Computed values

We ran r2SCAN on O$_7$P$_2$W (I$\bar{4}$2d, No. 122) and found that its heat of formation is -2.13 eV/atom.